Relaxed structures from a DFT study of Si2H6 adsorbed on Mo(321) precovered with 3.6 N(CH3)2 per nm²

They can include metastable forms and reference structures, such as a clean host or a free molecule. Learned potentials proposed many of the starting structures, and made any amorphous part.

A slab (C8H30Mo66N4Si2), relaxed in rev-vdW-DF2 with the first 30 atoms held:
110
Lattice="9.9571 0 0 -1.9914 11.1768 0 0 0 27.5" pbc="T T F"
Mo 0 0 6
Mo 7.966 1.863 6
Mo 5.974 3.726 6
Mo 3.983 5.588 6
Mo 1.991 7.451 6
Mo 0 9.314 6
Mo 2.987 0.532 6.841
Mo 0.996 2.395 6.841
Mo 8.961 4.258 6.841
Mo 6.97 6.121 6.841
Mo 4.978 7.983 6.841
Mo 2.987 9.846 6.841
Mo 5.974 1.065 7.683
Mo 3.983 2.927 7.683
Mo 1.991 4.79 7.683
Mo 0 6.653 7.683
Mo 7.966 8.516 7.683
Mo 5.974 10.379 7.683
Mo 8.961 1.597 8.525
Mo 6.97 3.46 8.525
Mo 4.978 5.322 8.525
Mo 2.987 7.185 8.525
Mo 0.996 9.048 8.525
Mo -0.996 10.911 8.525
Mo 3.983 0.266 9.366
Mo 1.991 2.129 9.366
Mo 0 3.992 9.366
Mo 7.966 5.854 9.366
Mo 5.974 7.717 9.366
Mo 3.983 9.58 9.366
Mo 6.997 0.797 10.211
Mo 5.011 2.656 10.209
Mo 2.997 4.525 10.198
Mo 1.002 6.401 10.204
Mo -0.989 8.256 10.232
Mo 6.971 10.12 10.248
Mo 6.01 5.024 11.031
Mo 4.015 6.905 11.038
Mo 2.005 8.764 11.038
Mo 0.019 10.632 11.024
Mo 0.026 1.324 11.082
Mo 8.01 3.169 11.073
Mo 5.018 0.002 11.896
Mo 3.005 1.864 11.852
Mo 1.006 3.764 11.867
Mo 8.951 5.601 11.879
Mo 6.975 7.416 11.918
Mo 4.99 9.335 11.87
Mo 3.981 4.235 12.721
Mo 1.972 6.089 12.742
Mo 7.963 9.779 12.748
Mo 5.991 2.347 12.756
Mo -0.046 7.947 12.775
Mo 8 0.545 12.906
Mo 1.093 1.144 13.425
Mo 4.952 6.691 13.426
Mo 7.027 4.755 13.536
Mo 3 8.474 13.465
Mo 0.976 10.408 13.46
Mo 9.036 3.005 13.558
Mo 4.025 1.715 14.303
Mo 2.08 3.522 14.342
Mo 5.95 9.017 14.341
Mo 0.09 5.313 14.351
Mo 7.743 7.074 14.425
Mo 3.8 10.809 14.397
N 8.62 1.431 14.962
H 0.413 0.083 15.055
H 0.577 10.016 15.246
H 5.147 10.203 15.55
H 6.885 2.482 15.618
H 3.326 2.838 15.608
N 6.913 5.395 15.629
H 4.819 5.9 15.563
Si 2.034 9.335 15.613
C 9.616 0.636 15.687
H 2.643 6.345 15.869
H -0.856 9.079 15.892
C 7.652 1.802 16.008
N 1.366 4.658 16.023
N 7.109 8.402 16.062
H 5.186 4.274 16.167
C 5.55 5.318 16.167
H 7.11 10.965 16.174
H 8.832 4.844 16.328
H 7.159 0.892 16.402
Si 4.439 0.441 16.527
H 0.192 1.212 16.462
C 2.212 5.692 16.64
H 0.179 3.048 16.72
C 7.818 5.034 16.717
H 5.144 7.925 16.746
C 8.371 8.83 16.671
H 1.538 8.586 16.822
H 8.174 2.27 16.863
C 0.889 3.784 17.107
C 6.13 8.208 17.143
H 3.081 0.307 17.173
H 7.493 4.121 17.245
H 3.024 5.219 17.225
H 5.484 5.71 17.196
H 1.615 6.313 17.334
H -1.168 8.024 17.306
H -1.721 9.713 17.326
H 7.884 5.843 17.471
H 1.737 3.253 17.577
H 5.34 0.725 17.707
H 6.009 9.152 17.705
H 0.381 4.374 17.895
H 6.462 7.433 17.857

A slab (C8H30Mo66N4Si2), relaxed in rev-vdW-DF2 with the first 30 atoms held:
110
Lattice="9.9571 0 0 -1.9914 11.1768 0 0 0 27.5" pbc="T T F"
Mo 0 0 6
Mo 7.966 1.863 6
Mo 5.974 3.726 6
Mo 3.983 5.588 6
Mo 1.991 7.451 6
Mo 0 9.314 6
Mo 2.987 0.532 6.841
Mo 0.996 2.395 6.841
Mo 8.961 4.258 6.841
Mo 6.97 6.121 6.841
Mo 4.978 7.983 6.841
Mo 2.987 9.846 6.841
Mo 5.974 1.065 7.683
Mo 3.983 2.927 7.683
Mo 1.991 4.79 7.683
Mo 0 6.653 7.683
Mo 7.966 8.516 7.683
Mo 5.974 10.379 7.683
Mo 8.961 1.597 8.525
Mo 6.97 3.46 8.525
Mo 4.978 5.322 8.525
Mo 2.987 7.185 8.525
Mo 0.996 9.048 8.525
Mo -0.996 10.911 8.525
Mo 3.983 0.266 9.366
Mo 1.991 2.129 9.366
Mo 0 3.992 9.366
Mo 7.966 5.854 9.366
Mo 5.974 7.717 9.366
Mo 3.983 9.58 9.366
Mo 6.984 0.814 10.22
Mo 4.993 2.666 10.224
Mo 3.01 4.534 10.21
Mo 1.01 6.402 10.219
Mo -0.983 8.255 10.226
Mo 6.993 10.123 10.212
Mo 0.034 1.305 11.062
Mo 7.998 3.172 11.065
Mo 6.018 5.035 11.074
Mo 4.017 6.894 11.057
Mo 2.022 8.76 11.062
Mo 0.041 10.624 11.077
Mo 0.996 3.739 11.814
Mo 4.979 9.328 11.814
Mo 4.988 0.019 11.913
Mo 2.985 1.892 11.886
Mo -0.986 5.608 11.915
Mo 6.968 7.48 11.885
Mo 7.959 0.475 12.767
Mo 5.95 2.363 12.808
Mo 3.978 4.208 12.775
Mo 1.983 6.063 12.764
Mo -0.024 7.954 12.805
Mo 7.959 9.792 12.786
Mo 8.966 2.972 13.445
Mo 4.998 6.711 13.447
Mo 2.987 8.56 13.438
Mo 1.018 1.127 13.457
Mo 6.961 4.862 13.467
Mo 0.981 10.447 13.462
Mo 2.01 3.442 14.306
Mo 0.011 5.239 14.272
Mo 5.983 9.023 14.304
Mo 3.979 10.819 14.268
Mo 3.998 1.597 14.466
Mo 7.97 7.168 14.476
H 4.58 4.362 15.922
N 5.184 0.566 16.01
N 3.104 2.841 16.036
N -0.717 6.212 16.011
H 0.703 7.79 16.014
H 6.624 2.124 16.105
N 6.982 8.329 16.055
H -1.511 9.868 16.074
H 1.726 10.261 16.424
H 7.822 4.709 16.512
C 3.868 3.945 16.649
H 5.636 6.764 16.554
H 1.754 1.325 16.661
C 0.263 7.062 16.711
C 7.689 9.427 16.739
C 6.165 1.367 16.758
C 2.531 10.809 16.938
H 3.191 4.758 16.98
C 8.617 5.303 16.988
C 6.092 7.653 17.015
H 6.981 10.228 17.034
H 6.973 0.716 17.145
C 2.266 2.211 17.066
H 1.082 6.444 17.129
H 5.278 8.328 17.345
H 3.257 10.068 17.329
H 1.495 2.918 17.432
H -0.588 4.603 17.403
H 4.421 3.587 17.538
H 5.691 1.867 17.625
H -0.213 7.602 17.552
H 8.179 9.06 17.661
H 4.095 0.17 17.804
H 9.089 1.722 17.843
H 8.185 5.868 17.835
H 2.877 1.907 17.938
H 6.653 7.343 17.917
H 0.639 0.479 19.284
Si 9.377 1.345 19.259
H 5.266 10.135 19.465
H -0.289 2.59 20.034
Si 7.567 0.206 20.225
H 6.348 1.069 20.238
H 5.905 11.009 21.634

A slab (C8H30Mo66N4Si2), relaxed in rev-vdW-DF2 with the first 30 atoms held:
110
Lattice="9.9571 0 0 -1.9914 11.1768 0 0 0 27.5" pbc="T T F"
Mo 0 0 6
Mo 7.966 1.863 6
Mo 5.974 3.726 6
Mo 3.983 5.588 6
Mo 1.991 7.451 6
Mo 0 9.314 6
Mo 2.987 0.532 6.841
Mo 0.996 2.395 6.841
Mo 8.961 4.258 6.841
Mo 6.97 6.121 6.841
Mo 4.978 7.983 6.841
Mo 2.987 9.846 6.841
Mo 5.974 1.065 7.683
Mo 3.983 2.927 7.683
Mo 1.991 4.79 7.683
Mo 0 6.653 7.683
Mo 7.966 8.516 7.683
Mo 5.974 10.379 7.683
Mo 8.961 1.597 8.525
Mo 6.97 3.46 8.525
Mo 4.978 5.322 8.525
Mo 2.987 7.185 8.525
Mo 0.996 9.048 8.525
Mo -0.996 10.911 8.525
Mo 3.983 0.266 9.366
Mo 1.991 2.129 9.366
Mo 0 3.992 9.366
Mo 7.966 5.854 9.366
Mo 5.974 7.717 9.366
Mo 3.983 9.58 9.366
Mo 6.977 0.813 10.204
Mo 4.986 2.667 10.232
Mo 2.988 4.532 10.248
Mo 1.023 6.386 10.211
Mo -0.962 8.244 10.209
Mo 6.981 10.113 10.198
Mo 0.033 1.315 11.039
Mo 7.98 3.176 11.038
Mo 5.994 5.043 11.025
Mo 0.036 10.613 11.03
Mo 4.009 6.912 11.082
Mo 2.037 8.757 11.074
Mo 4.969 0.013 11.881
Mo 2.992 1.829 11.918
Mo 1.007 3.747 11.869
Mo -0.956 5.59 11.897
Mo 6.989 7.451 11.851
Mo 4.99 9.351 11.866
Mo 7.948 0.5 12.741
Mo 3.98 4.191 12.749
Mo 7.968 9.824 12.721
Mo 5.927 2.357 12.777
Mo 0.019 7.936 12.757
Mo 2.027 6.134 12.908
Mo 0.969 1.101 13.425
Mo 5.078 6.732 13.425
Mo 8.973 2.884 13.463
Mo 6.949 4.818 13.46
Mo 1.062 10.346 13.539
Mo 3.065 8.593 13.56
Mo 1.964 3.428 14.34
Mo 8.009 7.301 14.302
Mo 6.068 9.108 14.34
Mo 4.083 10.9 14.35
Mo 3.756 1.492 14.426
Mo -0.186 5.22 14.397
N 2.646 7.021 14.964
H 4.395 5.673 15.056
H 6.546 4.413 15.243
H 1.161 4.612 15.549
H 0.86 0.206 15.575
Si 8.005 3.739 15.612
H 0.914 8.076 15.622
H 7.313 8.426 15.607
N 0.977 10.981 15.64
C 3.644 6.228 15.689
H 8.653 0.739 15.872
H 5.098 3.524 15.924
C 1.673 7.384 16.008
N 5.364 10.246 16.021
N 3.115 2.811 16.065
H 3.13 5.382 16.18
H -0.694 9.791 16.212
C -0.376 10.85 16.191
H 1.17 6.473 16.386
H 2.949 10.645 16.351
Si 8.413 6.023 16.526
H 4.179 6.807 16.461
C 8.217 0.087 16.64
H 1.151 2.293 16.719
C 4.365 3.25 16.691
H 4.143 8.659 16.713
C 1.907 10.668 16.719
H 7.51 2.987 16.819
H 2.192 7.834 16.874
C 2.124 2.599 17.131
C 4.876 9.372 17.102
H 1.542 0.078 17.216
H 7.054 5.891 17.17
H 1.7 9.691 17.188
H 7.033 10.777 17.22
H 7.631 0.714 17.34
H 4.791 2.441 17.317
H 4.208 4.12 17.359
H 3.849 0.256 17.519
H 5.716 8.816 17.558
H 1.974 3.54 17.691
H -0.644 6.308 17.706
H 2.462 1.831 17.851
H 4.39 9.966 17.9

A slab (C8H30Mo66N4Si2), relaxed in rev-vdW-DF2 with the first 30 atoms held:
110
Lattice="9.9571 0 0 -1.9914 11.1768 0 0 0 30" pbc="T T F"
Mo 0 0 6
Mo 7.966 1.863 6
Mo 5.974 3.726 6
Mo 3.983 5.588 6
Mo 1.991 7.451 6
Mo 0 9.314 6
Mo 2.987 0.532 6.841
Mo 0.996 2.395 6.841
Mo 8.961 4.258 6.841
Mo 6.97 6.121 6.841
Mo 4.978 7.983 6.841
Mo 2.987 9.846 6.841
Mo 5.974 1.065 7.683
Mo 3.983 2.927 7.683
Mo 1.991 4.79 7.683
Mo 0 6.653 7.683
Mo 7.966 8.516 7.683
Mo 5.974 10.379 7.683
Mo 8.961 1.597 8.525
Mo 6.97 3.46 8.525
Mo 4.978 5.322 8.525
Mo 2.987 7.185 8.525
Mo 0.996 9.048 8.525
Mo -0.996 10.911 8.525
Mo 3.983 0.266 9.366
Mo 1.991 2.129 9.366
Mo 0 3.992 9.366
Mo 7.966 5.854 9.366
Mo 5.974 7.717 9.366
Mo 3.983 9.58 9.366
Mo 6.987 0.816 10.222
Mo 4.997 2.666 10.224
Mo 3.008 4.531 10.211
Mo 1.009 6.397 10.217
Mo -0.985 8.253 10.226
Mo 6.994 10.125 10.212
Mo 0.035 1.31 11.069
Mo 8.004 3.175 11.075
Mo 6.024 5.032 11.071
Mo 4.017 6.891 11.051
Mo 2.02 8.756 11.052
Mo 0.037 10.628 11.075
Mo 0.997 3.738 11.832
Mo 4.978 9.33 11.81
Mo 4.987 0.018 11.904
Mo 2.987 1.893 11.895
Mo -0.984 5.603 11.926
Mo 6.966 7.477 11.881
Mo 7.962 0.482 12.763
Mo 5.954 2.359 12.811
Mo 3.979 4.214 12.769
Mo 1.979 6.059 12.767
Mo -0.023 7.96 12.783
Mo 7.953 9.798 12.784
Mo 4.994 6.706 13.434
Mo 2.983 8.553 13.42
Mo 0.971 10.432 13.443
Mo 1.025 1.136 13.471
Mo 8.977 2.976 13.471
Mo 6.971 4.868 13.476
Mo 2.038 3.449 14.343
Mo 0.022 5.258 14.3
Mo 5.971 9.03 14.288
Mo 3.948 10.804 14.256
Mo 4.012 1.605 14.44
Mo 7.961 7.18 14.46
H 4.717 4.49 15.68
H 0.991 7.827 15.694
N 4.999 0.393 16.005
N 3.297 2.946 16.015
N -0.584 6.434 15.979
N 6.888 8.263 16.051
H 8.925 1.417 16.247
H -1.607 9.794 16.191
H 1.48 10.107 16.195
H 6.44 1.9 16.284
H 5.46 6.733 16.415
C 4.145 4.049 16.51
C 0.475 7.31 16.515
H 7.88 5.151 16.784
C 7.573 9.32 16.81
C 2.283 10.562 16.796
C 5.948 1.105 16.86
H 2.005 1.492 16.862
C 5.908 7.596 16.929
H 3.523 4.841 16.972
C 8.703 5.798 17.12
H 1.219 6.708 17.073
H 2.965 9.752 17.125
H 6.856 10.103 17.129
H 6.728 0.413 17.243
C 2.672 2.308 17.178
H 0.055 8.06 17.211
H 5.094 8.292 17.21
H 0.118 3.277 17.265
H 4.854 3.683 17.277
Si 9.088 2.197 17.515
H 5.455 1.554 17.743
H -0.538 5.183 17.694
H 8.035 8.907 17.727
H 1.832 11.01 17.701
H 2.09 3.044 17.759
H 8.303 6.562 17.81
H 3.44 1.895 17.856
H 7.804 2.852 17.908
H 6.382 7.245 17.864
H 1.049 0.063 18.975
Si 9.783 0.855 19.314
H 6.714 11.071 19.706
H 0.14 1.712 20.499

A slab (C8H30Mo66N4Si2), relaxed in rev-vdW-DF2 with the first 30 atoms held:
110
Lattice="9.9571 0 0 -1.9914 11.1768 0 0 0 30" pbc="T T F"
Mo 0 0 6
Mo 7.966 1.863 6
Mo 5.974 3.726 6
Mo 3.983 5.588 6
Mo 1.991 7.451 6
Mo 0 9.314 6
Mo 2.987 0.532 6.841
Mo 0.996 2.395 6.841
Mo 8.961 4.258 6.841
Mo 6.97 6.121 6.841
Mo 4.978 7.983 6.841
Mo 2.987 9.846 6.841
Mo 5.974 1.065 7.683
Mo 3.983 2.927 7.683
Mo 1.991 4.79 7.683
Mo 0 6.653 7.683
Mo 7.966 8.516 7.683
Mo 5.974 10.379 7.683
Mo 8.961 1.597 8.525
Mo 6.97 3.46 8.525
Mo 4.978 5.322 8.525
Mo 2.987 7.185 8.525
Mo 0.996 9.048 8.525
Mo -0.996 10.911 8.525
Mo 3.983 0.266 9.366
Mo 1.991 2.129 9.366
Mo 0 3.992 9.366
Mo 7.966 5.854 9.366
Mo 5.974 7.717 9.366
Mo 3.983 9.58 9.366
Mo 6.985 0.813 10.22
Mo 4.993 2.666 10.226
Mo 3.01 4.533 10.211
Mo 1.011 6.402 10.217
Mo -0.982 8.256 10.226
Mo 6.992 10.122 10.212
Mo 0.034 1.304 11.061
Mo 7.997 3.171 11.066
Mo 6.018 5.033 11.076
Mo 4.018 6.893 11.059
Mo 2.024 8.761 11.062
Mo 0.043 10.626 11.075
Mo 0.995 3.738 11.814
Mo 4.979 9.327 11.815
Mo 4.989 0.021 11.916
Mo 2.985 1.891 11.886
Mo -0.985 5.609 11.914
Mo 6.968 7.48 11.884
Mo 7.96 0.475 12.769
Mo 5.952 2.364 12.809
Mo 3.979 4.203 12.781
Mo 1.982 6.063 12.762
Mo -0.022 7.955 12.793
Mo 7.96 9.79 12.786
Mo 8.964 2.973 13.445
Mo 4.999 6.709 13.447
Mo 2.987 8.561 13.44
Mo 1.014 1.122 13.454
Mo 6.967 4.865 13.472
Mo 0.983 10.448 13.466
Mo 2.001 3.433 14.303
Mo 0.017 5.247 14.271
Mo 5.98 9.02 14.304
Mo 3.987 10.823 14.274
Mo 3.99 1.584 14.476
Mo 7.969 7.165 14.475
H 0.747 7.903 15.874
N 5.227 0.594 16.017
H 4.483 4.318 15.997
N -0.637 6.298 15.993
H 6.652 2.167 16.067
N 3.029 2.775 16.05
N 6.936 8.28 16.06
H -1.576 9.833 16.143
H 5.578 6.704 16.473
H 1.793 10.279 16.48
H 1.687 1.229 16.611
H 7.944 4.803 16.618
C 0.373 7.177 16.61
C 6.197 1.432 16.745
C 3.75 3.889 16.696
C 7.637 9.35 16.793
C 2.164 2.12 17.046
H 3.048 4.692 16.999
C 8.752 5.425 17.033
H 1.235 6.584 16.974
C 6.032 7.569 16.979
C 2.594 10.851 16.972
H 6.925 10.124 17.143
H 7.006 0.805 17.171
H 5.216 8.233 17.327
H 1.367 2.806 17.392
H -0.426 4.752 17.445
H 3.333 10.131 17.377
H -0.053 7.719 17.476
H 5.707 1.961 17.584
H 4.271 3.539 17.607
H 8.145 8.937 17.686
H 4.156 0.228 17.827
H 2.751 1.818 17.934
H 8.353 6.022 17.875
H 6.578 7.213 17.873
H 1.597 5.263 19.542
H 3.228 7.06 19.487
H 3.904 4.826 20.152
Si 2.8 5.832 20.224
Si 2.302 6.338 22.458
H 1.234 7.38 22.526
H 1.82 5.115 23.168
H 3.513 6.851 23.164
